First-principles data

[r2SCAN meta-GGA] rhombohedral LaAlO3 in R-3c, N–vacancy defect pair (NO–VLa), charge +2, C1 symmetry, local vibrational mode: the highest of 3 found about its light atoms (remark: the structure may be metastable in r2SCAN; further local modes may be missing): mode kinetic energy fraction on the defect N = 0.56, squared amplitude of the normalised mass-weighted eigenvector on one O atom at a distance of 1.28 Å from the defect N = 0.25, squared amplitude of the normalised mass-weighted eigenvector on one O atom at a distance of 1.29 Å from the defect N = 0.18, tilt of the defect N atom's oscillation direction away from the c-axis = 77 deg
[DD-PBE0] interstitial fluorine in low-density amorphous InGaZnO4 (5.24 g/cm³), fluoride site at q = -1, F–Zn bond lengths 2.00 and 2.03 Å, Fermi level at the CBM, referenced to ½F2 (remark: a learned potential made the glass; not checked against measurements; one site in one model): E^f (q = -1) = -3.93 eV
[r2SCAN+rVV10] SiH4 adsorbate on hydroxylated monoclinic ZrO2(-111) with surface densities of 2.3 nm⁻² terminal OH, 2.3 nm⁻² bridging OH and 2.3 nm⁻² H2O, associative (non-dissociative) adsorption at 0.75 nm⁻²: shortest H(adsorbate)-Zr(surface) bond length = 2.46 Å, largest change in Si-H bond length on adsorption = 0.016 Å
[binary-encounter-Bethe (BEB) theory on Hartree-Fock orbitals with an ωB97M-V threshold] gaseous SiMeBr, name: bromo(methyl)silicon (remark: not checked against measurements): total electron-impact ionization cross section Q_ion(10 eV) = 0.280 Å², total electron-impact ionization cross section Q_ion(12 eV) = 0.903 Å², total electron-impact ionization cross section Q_ion(15 eV) = 2.46 Å², total electron-impact ionization cross section Q_ion(20 eV) = 5.09 Å², total electron-impact ionization cross section Q_ion(30 eV) = 8.31 Å², total electron-impact ionization cross section Q_ion(50 eV) = 10.4 Å²
[r2SCAN meta-GGA] amorphous multicomponent oxide with In, Ga and Zn cations in a mole ratio of 3:1:2, O atom (bonded to 2 In and 1 Ga; 3.24 Å from the defect) at an O vacancy holding one H (charge -1; as H on metal; the missing O was bonded to 2 In and 1 Ga; nearest metals In at 2.0 Å, In at 2.3 Å, Ga at 2.4 Å, Ga at 3.0 Å and Zn at 3.5 Å) (remark: such values missed their lab check; a learned potential made the glass; metals trap two of the electrons, and in HSE06 such forms are almost never as stable as charge +1): ¹⁷O C_Q = 6.47 MHz, asymmetry parameter η of the electric field gradient tensor = 0.23
[HSE06 on r2SCAN geometries] amorphous multicomponent oxide with In, Ga and Zn cations in a mole ratio of 1:3:6, In atom (bonded to 4 O; to 5 O without the defect; 3.66 Å from the defect) at interstitial H (charge -1; as H on metal; nearest metals Ga at 1.6 Å, Zn at 1.9 Å, Ga at 2.5 Å, Zn at 3.2 Å and Zn at 3.5 Å) (remark: such values missed their lab check, which had only other elements; a learned potential made the glass; usually not the lowest form at this charge): quadrupole coupling constant C_Q of ¹¹⁵In = 258 MHz
[r2SCAN meta-GGA] amorphous multicomponent oxide with In, Ga and Zn cations in a mole ratio of 3:2:1, O atom (bonded to 3 In and 1 Ga; 2.96 Å from the defect) at an O vacancy (charge +2; the missing O was bonded to 3 In and 1 Ga; nearest metals In at 2.1 Å, In at 2.5 Å, In at 2.5 Å, Ga at 2.8 Å and Ga at 3.7 Å) (remark: such values missed their lab check; a learned potential made the glass): ¹⁷O C_Q = 2.64 MHz, asymmetry parameter η of the electric field gradient tensor = 0.46
[r2SCAN+rVV10//rev-vdW-DF2] dissociation of adsorbed CHCHCO into adsorbed CCHCO and H on Rh(111) (remark: not checked against measurements; the slab's lower magnetic state isn't used): energy of reaction with all species adsorbed separately = -0.09 eV
[LDA on r2SCAN geometries] ruthenium silicide RuSi in Pm-3m, 1/2[1-11](110) slip (remark: not checked against measurements): generalized stacking fault energy (GSFE) at the end of the slip path, relaxed only normal to the fault plane = 1568 mJ/m²
[harmonic transition-state theory on optB88-vdW//rev-vdW-DF2] the reaction Ru(cymene)(chd)* → Ru(cyclo[C(CH(CH3)2)CHCHC(CH2)CHCH])(chd)* + H* on Ru(0001) precovered with 5.0 H per nm², 1.59 nm² cell, chd: 1,3-cyclohexadiene, cymene: p-cymene (remark: the same calculation in rev-vdW-DF2 missed its lab check on clean surfaces' barriers; the search may have missed a lower arrangement of the layer; may be too fast, as any rise to the separated fragments isn't counted): log₁₀ of the forward rate constant kf (s⁻¹) at 200 °C = 9.7, log₁₀ of the forward rate constant kf (s⁻¹) at 300 °C = 10.4, log₁₀ of the forward rate constant kf (s⁻¹) at 400 °C = 10.8
[transition-state theory on optB88-vdW//r2SCAN+rVV10] clean (100) surface of TiN, reaction C5H13O2Si* + H2 → C5H14O2Si + H* at a full inhibitor layer of trimethoxy(propyl)silane (bound by Si(nPr)(OMe)3 → SiC5H13O2* + CH3O*; 1.7 per nm²), 1.78 nm² periodic slab, gas held at 10 Pa (remark: r2SCAN+rVV10 missed its lab check on layers' densities and losses; a higher saddle may lie on the way): lg(r_net / s⁻¹) per site, competing pathways excluded, T = 150 °C = -16.2, lg(r_net / s⁻¹) per site, competing pathways excluded, T = 250 °C = -11.3, lg(r_net / s⁻¹) per site, competing pathways excluded, T = 350 °C = -8.6, lg(r_net / s⁻¹) per site, competing pathways excluded, T = 450 °C = -6.7
[r2SCAN+rVV10] free-standing wz-ZnO(0001) (bulk space group P6_3mc, thickness of 5 cation layers), bare, faces named by its polarization as cut (remark: not checked against measurements; the film left that phase as it relaxed, and what it became depends on the search): mean cation Bader charge QB in cation layer 1 from the positively polarised surface = 1.27 e, mean cation Bader charge QB in cation layer 2 from the positively polarised surface = 1.28 e, mean cation Bader charge QB in cation layer 3 from the positively polarised surface = 1.28 e, mean cation Bader charge QB in cation layer 4 from the positively polarised surface = 1.28 e, mean cation Bader charge QB in cation layer 5 from the positively polarised surface = 1.27 e